{"formula": "amorphous indium gallium oxide with an atomic In:Ga ratio of 1:2", "case": "O atom (bonded to 1 In and 2 Ga; 3.33 Å from the defect) at interstitial H (charge +1; as a hydroxyl; nearest metals Ga at 2.4 Å, Ga at 2.5 Å, In at 2.6 Å, Ga at 2.9 Å and In at 3.3 Å)", "xc": "DFT (r2SCAN)", "remark": "not checked against measurements; a learned potential made the glass; includes a lasting rearrangement of the glass; without the cell's charged background, about 0.2 eV higher per unit of positive charge; with the core hole its sign may differ", "initial-state contribution to the O 1s binding energy shift from the average over O atoms in the defect-free film [eV]": -0.15, "ΔE_B(O 1s, initial state) with respect to the same site in the defect-free cell [eV]": -0.07}